Simulation summary

1. CCl₄ adsorbed on silanol-terminated α-cristobalite SiO₂(101), 4.9 single (non-geminal) silanols per nm², adsorbed as the whole molecule, 0.61 per square nanometre: r²SCAN+rVV10 substrate deformation energy E_def,sub 0.07 eV, adsorbate preparation energy 0.00 eV, interaction energy of the strained adsorbate and surface in the distortion/interaction analysis -0.49 eV, ΔEc,nl on adsorption (nonlocal dispersion term) -0.26 eV, ΔE_ZPE on adsorption 0.01 eV, highest harmonic wavenumber of the adsorbate 759 cm^-1
2. non-crystalline InGaZnO₄, one He atom, at the bottleneck window of one cell, a ring made up of 1 Ga, 2 In, 1 Zn and 4 O, centered 1.52 Å from the nearest atom of the guest-free glass, shortest contact r(He···O) = 2.07 Å: transition-state theory on r²SCAN+rVV10 (remark: not checked against measurements; a learned potential made the glass; uncertain by an order of magnitude or more; a real film may be far more permeable) log10 permeability coefficient (mol m⁻¹ s⁻¹ Pa⁻¹) for that cell at 25 °C, dilute gas -40.9, log10 permeability coefficient (mol m⁻¹ s⁻¹ Pa⁻¹) for that cell at 200 °C, dilute gas -30.8, log10 permeability coefficient (mol m⁻¹ s⁻¹ Pa⁻¹) for that cell at 400 °C, dilute gas -25.6
3. tin-doped ZrO₂, antipolar orthorhombic phase (Pbca), dopant concentration 6.25% of cation sites, zero stress, one Zr₃₀Sn₂O₆₄ special quasirandom structure (SQS): r²SCAN+rVV10 crystal volume per cation-sublattice site 33.58 Å3
4. surface-hydroxylated m-HfO₂(1̄11) (2.3 OH_t and 2.3 OH_br per nm²), Cl atom (in Cl4Ta; bonded to Ta; one of 2 alike) of the adsorbed product of the step O-H* + TaCl5 → O-TaCl4* + HCl, coverage 0.76 × 10¹⁴ cm⁻²: HSE06 ΔSCF on r²SCAN+rVV10 geometries (remark: not checked against measurements; the product may have lower forms) Cl 2p3/2 BE shift (ref. average of the inequivalent Ta-bonded Cl atoms in TaCl₅ gas) -2.32 eV
5. H-capped silicon (100)-(2×1) surface, one H on each atom of the dimers, reaction Si-H* + Si(nPr)(OMe)3 → Si-OMe* + SiH(nPr)(OMe)2 (Si(nPr)(OMe)3 = trimethoxy(propyl)silane), 10 Pa gas pressure, 1.18 nm² cell: transition-state theory on rev-vdW-DF2//r²SCAN+rVV10 (remark: this method missed its lab check on sticking probabilities) Arrhenius activation energy at 250 °C, relative to the adsorbed state 1.25 eV, decadic logarithm of the rate coefficient in s⁻¹ for reaction out of the adsorbed state at 250 °C -2.5, common logarithm of the rate coefficient for the reverse process (per second) at 250 °C 1.5, log10 of the fraction of impinging molecules that react at 250 °C -16.5
6. inward migration of atomic nitrogen at the (111) surface of molybdenum, N areal density 1.9 nm⁻², from the energetically preferred site in the top 2.15 Å to that 2.15–4.3 Å below the surface: RPBE on rescaled rev-vdW-DF2 geometries effective barrier for the overall process, ZPE not included 1.03 eV
7. single Cu adatom on the Ru(0001) surface alloy with 25 at.% Pd in the outermost layer: GGA-PBEsol (remark: not checked against measurements; the added element's arrangement is assumed) activation energy for adatom hopping along the easiest direction 0.322 eV
8. anatase TiO₂:Al,P (1 Al and 1 P at Ti sites, 16-formula-unit cell), energetically most favorable arrangement found, stress-free cell (P1), referred to ideal anatase axes with a ≤ b, mechanically clamped single-domain response at 0 K: r²SCAN+rVV10 with PBEsol's Born charges and ε∞ (remark: this method missed its lab check; the cell is polar, so this may be a frozen ferroelectric's response) mean static dielectric constant ε0 37.5, static dielectric constant along a 46.9, static permittivity εb 43.6, static dielectric constant along c 22.0
9. 6-atom Ru nucleus on a Co(0001) substrate, lowest total energy among the structures sampled, no cluster-surface reaction: RPBE (remark: the same calculation in r2SCAN+rVV10 missed its lab check; a larger cell may hold a lower, longer shape; its magnetic state differs between methods) energy gain per atom on clustering of isolated adatoms (positive if clustering is favourable) 0.67 eV, E_(N−1) + E1 − EN (adsorbed clusters and isolated adatom) 1.13 eV, energy per atom above the bulk-metal reference 1.13 eV, cohesive energy per atom of the adsorbed cluster, including its bonding to the surface, vs. free atoms (positive = bound) 4.85 eV, dissociation energy into adsorbed 4-atom and 2-atom clusters 1.41 eV, dissociation energy into adsorbed 3-atom and 3-atom clusters 1.89 eV
10. β-phase Si₃N₄(0001) with surface group densities of 6.0 nm⁻² (NH₂) and 6.0 nm⁻² (NH), reaction N-H* + SiMe3(NEt2) → N-SiMe3* + HNEt2 (first ligand exchange), slab model with a 1.50 nm² lateral cell: r²SCAN+rVV10 (remark: this method missed its lab check on barriers; a higher saddle may lie on the way; the by-product is still bonded) energy barrier of the reverse surface reaction, from adsorbed products 0.14 eV
11. reaction GeHBr(g) + e⁻ → GeBr⁻(g) + H(g): ωB97M-V//ωB97X-D3(BJ) (remark: not checked against measurements) thermochemical threshold Eth(0 K) 1.43 eV